crystal & symmetry & case & functional & remark & γ_surf [J m-2] & measured \\
\hline
monoclinic Sn2CaRb2Se4(010) surface & C2/m, monoclinic & slab thickness = 4.2 Å & BLYP & doubtful: it includes the strain energy of another functional's geometry & 0.13 & - \\
tetragonal CrFeYSi2(100) surface & I-4m2, tetragonal & slab thickness = 7.7 Å & WC & doubtful: it includes the strain energy of another functional's geometry & 2.31 & - \\
In2Al3P5 & C2 & (100) surface, 13.3 Å film & PBEsol & - & 1.12 & - \\
SrMg2P2 & P-3m1 & (11-20) surface, 6.4 Å film & mBEEF & doubtful: it includes the strain energy of another functional's geometry & 0.96 & - \\
hexagonal CoWGe(10-10) surface & P-62m, hexagonal & slab thickness = 20.7 Å & LDA & doubtful: it includes the strain energy of another functional's geometry & 2.97 & - \\
hexagonal CdBaOS(11-20) surface & P6_3mc, hexagonal & slab thickness = 8.3 Å & r2SCAN+D3(BJ) & doubtful: it includes the strain energy of another functional's geometry & 0.70 & - \\
LaZnSi & P63/mmc & (11-20) surface, 6.3 Å film & SevenNet-l3i5 (machine-learned potential) & - & 1.08 & - \\
tetragonal Cu4Pd4Pt(001) surface & I4/mmm, tetragonal & slab thickness = 7.4 Å & HSE06 & doubtful: it includes the strain energy of another functional's geometry & 1.50 & - \\
orthorhombic Mn2CrSrF8(100) surface & Cmmm, orthorhombic & slab thickness = 10.5 Å & MS0 & not the ground state; doubtful: it includes the strain energy of another functional's geometry & -0.06 & - \\
cubic RhNbSb(110) surface & F-43m, cubic & slab thickness = 4.3 Å & PBEsol & - & 1.41 & - \\
Zr3NbC2N2 & P-6m2 & (11-20) surface, 4.8 Å film & r2SCAN & - & 2.97 & - \\
orthorhombic Sc3SeS2(001) surface & Immm, orthorhombic & slab thickness = 22.2 Å & r2SCAN+SOC & - & 1.29 & - \\
monoclinic InPd(100) surface & C2/m, monoclinic & slab thickness = 12.2 Å & HISS & doubtful: it includes the strain energy of another functional's geometry & 1.43 & - \\
tetragonal ZnAuYLa(110) surface & P4mm, tetragonal & slab thickness = 5.1 Å & HSE06 & doubtful: it includes the strain energy of another functional's geometry & 0.97 & - \\
tetragonal RuBaP(100) surface & P4/nmm, tetragonal & slab thickness = 6.0 Å & PET-MAD-S 1.6 (machine-learned potential) & - & 1.05 & - \\
orthorhombic Al3PAs2(010) surface & Imm2, orthorhombic & slab thickness = 6.0 Å & PBEsol & - & 0.88 & - \\
orthorhombic GaSc4N5(010) surface & Immm, orthorhombic & slab thickness = 4.5 Å & r2SCAN & - & 1.16 & - \\
Pd2NiTe2 & Ibam & (110) surface, 10.9 Å film & HISS & doubtful: it includes the strain energy of another functional's geometry & 0.66 & - \\
BaCuBi & P-6m2 & (11-20) surface, 4.6 Å film & PBEsol & - & 0.64 & - \\
MgCu3Zn2 & P63/mmc & (10-10) surface, 7.2 Å film & WC & doubtful: it includes the strain energy of another functional's geometry & 1.95 & - \\
tetragonal KBH4(001) surface & P4_2/nmc, tetragonal & slab thickness = 9.8 Å & MS2 & doubtful: it includes the strain energy of another functional's geometry & 0.13 & - \\
monoclinic Rb2HOCl(010) surface & P2_1/m, monoclinic & slab thickness = 6.6 Å & r2SCAN & - & 0.27 & - \\
orthorhombic Zn3CuAg2(010) surface & Cmmm, orthorhombic & slab thickness = 12.6 Å & HSE06 & doubtful: it includes the strain energy of another functional's geometry & 1.06 & - \\
cubic RuWNbTa(110) surface & F-43m, cubic & slab thickness = 6.7 Å & WC & doubtful: it includes the strain energy of another functional's geometry & 3.18 & - \\
orthorhombic Nb(001) surface & Cccm, orthorhombic & slab thickness = 14.4 Å & HSE12s+SOC & doubtful: it includes the strain energy of another functional's geometry & 2.24 & Nb (Im-3m): mean surface energy = 2.1 J/m² (high temperature, printed temperature unit doubtful) \\
orthorhombic Na2CsF3(010) surface & Immm, orthorhombic & slab thickness = 11.4 Å & PBEsol & - & 0.28 & - \\
MnFe2Pt & I4/mmm & (100) surface, 5.4 Å film & HSE12s & not the ground state; doubtful: it includes the strain energy of another functional's geometry & 1.39 & - \\
Mg3RhPt2 & P-3m1 & (10-10) surface, 3.8 Å film & r2SCAN+SOC & doubtful: it includes the strain energy of another functional's geometry & 1.78 & - \\
Ti3PN & Cmcm & (110) surface, 6.0 Å film & PET-MAD-S 1.6 (machine-learned potential) & - & 2.44 & - \\
hexagonal Bi2RhMg6(10-10) surface & P-62m, hexagonal & slab thickness = 14.0 Å & HSE03 & doubtful: it includes the strain energy of another functional's geometry & 0.43 & - \\
orthorhombic BiNa2Rb(100) surface & Pmmn, orthorhombic & slab thickness = 10.9 Å & HSE06 & - & 0.31 & - \\
hexagonal SrTe(10-10) surface & P6_3/mmc, hexagonal & slab thickness = 8.0 Å & PBEsol & - & 0.47 & - \\